Calculated properties

PBEsol gives the band of the Si-H stretch of SiH bonded to Ge and two Si (one mode per cell) at the reacting site after the step Cl* + H* → HCl(g) (at two bonded surface atoms (Ge-Cl and Ge-H)) on H/Si(110) (H-capped everywhere but the reacting site) (1.3 nm² cell) (remark: the product may have lower forms) a harmonic wavenumber of 2061 cm-1.
RPBE at r2SCAN's lattice gives the (Oᵢ + Hᵢ) complex in 4H-SiC (space group P6₃mc, no. 186) (4H polytype, charge +1, Cs symmetry, local vibrational mode: the 2nd highest of 7, a bend or wag of H across its bond to C) a harmonic wavenumber of 1484 cm-1.
rev-vdW-DF2 predicts that the band of the rock of CH3 bonded to Si (mixed with the antisymmetric Si-C stretch of CH3 bonded to Si; skeletal bend at Si bonded to two C and two N; the 2nd highest in wavenumber of 4 such; one mode per cell) at the reacting site after the step N-H* + SiMe3(NMe2) → N-SiMe2(NMe2)* + CH4 on β-Si₃N₄(0001) with surface densities of 6.0 nm⁻² for NH₂ and 6.0 nm⁻² for NH (1.5 nm² cell) (remark: such values missed their lab check in r2SCAN+rVV10; the product may have lower forms) has a harmonic wavenumber of 766 cm-1.
PBEsol gives the band of the rock of CH3 bonded to N (the lower in wavenumber of 2 such; 3 modes per cell) at the reacting site after the step O-H* + SiMe3(NMe2) → O-SiMe2(NMe2)* + CH4 on amorphous SiO2 with 4.1 OH per nm² (1.5 nm² cell) (remark: such values missed their lab check in r2SCAN+rVV10; one small patch, and a learned potential made the glass; the product may have lower forms) a harmonic wavenumber (intensity-weighted mean) of 1092 cm-1.
PBEsol predicts that the band of the O-H stretch of OH bonded to Ge (4 modes per cell) at the reacting site before the step O-H* + HfCl4 → O-HfCl3* + HCl on germanium (100)-(2×1) surface with one OH group and one hydrogen atom per dimer and the groups lined up on one side of the row (1.3 nm² cell) has a harmonic wavenumber (intensity-weighted mean) of 3653 cm-1.
r2SCAN+rVV10 gives the band of the rock of CH3 bonded to Si (mixed with the antisymmetric Si-C stretch of CH3 bonded to Si; the lower in wavenumber of 2 such; 2 modes per cell) at the reacting site after the step O-H* + SiMe3(NMe2) → O-SiMe3* + HNMe2 on amorphous Al₂O₃ surface with 7.2 OH groups per nm² (1.1 nm² cell) (remark: such values missed their lab check in r2SCAN+rVV10; one small patch, and a learned potential made the glass; the product may have lower forms) a harmonic wavenumber (intensity-weighted mean) of 754 cm-1 and a harmonic wavenumber with D in place of H of 613 cm-1.
r2SCAN+rVV10 predicts that the band of the bend of OH bonded to two Hf (mixed with the bend of OH bonded to three Hf; the 4th highest in wavenumber of 5 such; one mode per cell) at the reacting site after the step O-H* + HfCl4 → O-HfCl3* + HCl on hydroxylated monoclinic HfO₂(001) (bridging OH density 7.6 nm⁻²) (1.1 nm² cell) (remark: such values missed their lab check in r2SCAN+rVV10; the product may have lower forms; less sure, as it couples to atoms that were held) has a harmonic wavenumber of 616 cm-1.
r2SCAN predicts that B on Mg's site next to F on O's site in MgO (space group Fm-3m) (charge +1, Cs symmetry, local vibrational mode: the highest of 3, mainly a stretch of O-B) (remark: its lab check passed, but had no case like this) has a harmonic wavenumber of 805 cm-1, a harmonic wavenumber (¹⁰B in place of ¹¹B at the defect's B) of 832 cm-1 and a harmonic wavenumber (¹⁸O in place of ¹⁶O at an O 1.52 Å from the defect's B) of 798 cm-1.
ωB97X-D3(BJ) predicts that gaseous MoHCl⁺ (sextet, rearranged, cation of: chlorohydridomolybdenum) has a harmonic wavenumber (mode 1 of 3 in ascending order) of 209 cm-1, a harmonic wavenumber (mode 2 of 3 in ascending order) of 490 cm-1 and a harmonic wavenumber (mode 3 of 3 in ascending order) of 2929 cm-1.
r2SCAN gives the (v_{Be} + B_{Be}) complex in alpha-BeO (charge +1, C1 symmetry, local vibrational mode: the only one, mainly a stretch of O-B) (remark: its lab check passed, but had no case like this; may lie within the host's longitudinal optical band) a harmonic wavenumber of 1120 cm-1, a harmonic wavenumber (¹⁰B in place of ¹¹B at the defect's B) of 1151 cm-1 and a harmonic wavenumber (¹⁸O in place of ¹⁶O at an O 1.43 Å from the defect's B) of 1110 cm-1.
r2SCAN gives B_{Si} in zircon-type HfSiO₄ (charge -1, D2d symmetry, local vibrational mode: the highest of 3, in a phonon gap) (remark: its lab check passed, but had no case like this) a harmonic wavenumber of 817 cm-1 and a harmonic wavenumber (¹⁰B in place of ¹¹B at the defect's B) of 847 cm-1.
RPBE at r2SCAN's lattice gives Cᵢ in monoclinic Ga₂O₃ (charge 0, at a 3-fold site of O, C1 symmetry, local vibrational mode: the highest of 2, mainly a stretch of O-C) (remark: its lab check passed, but had no case like this) a harmonic wavenumber of 1509 cm-1.
r2SCAN+rVV10 gives the band of the Si-Si stretch of SiH bonded to two Cl and Si (mixed with the motion of the slab's own bonds; symmetric Si-Cl stretch of Cl bonded to Si; one mode per cell) at the reacting site after the step SiH2Cl2(g) → SiHCl2* + H* (at the two atoms of one dimer (bare Si and bare Si)) on clean Si0.25Ge0.75(001)-2×1 (2.5 nm² cell) (remark: the product may have lower forms) a harmonic wavenumber of 448 cm-1.
HSE06 at r2SCAN's lattice predicts that the (Hᵢ + As_{N}) complex in GaN (charge +1, Cs symmetry, local vibrational mode: the 2nd highest of 4, a bend or wag of H across its bond to N) has a harmonic wavenumber (72-site cell, one k-point) of 1220 cm-1.